Calculated properties

Crystal  Symmetry  Case  Theory  Result
Mg2Ir3Te6  P-31m, #162  -  GGA-PBEsol  formation energy per atom -0.33 eV atom⁻¹
RbW3Te3 (12-30) surface  P6_3/m, #176  -  r2SCAN+rVV10  vacuum work function 3.37 eV
Zn4O(BO3)2  F4_132, #210  -  r2SCAN meta-GGA  modulus of rigidity (G) 30 GPa; Young modulus 83 GPa
ZrPtAu2  Pmmn  (201) surface  r2SCAN meta-GGA  γ_surf 1.33 J m-2
Bi2ZrO5 (001) surface  Pnma, #62  -  r2SCAN meta-GGA  γ_surf 0.65 J m-2
AgAl3As2S2  P-4m2, #115  -  HSE06 hybrid DFT  calculated smallest direct band-gap energy Eg,dir 2.28 eV
Ti12Pt2Au4C9 (001) surface  C2/m, #12  -  r2SCAN meta-GGA  vacuum work function 4.01 eV
MnTi3O8  P-4m2, #115  -  r2SCAN meta-GGA  modulus of rigidity (G) 65 GPa; Young modulus 176 GPa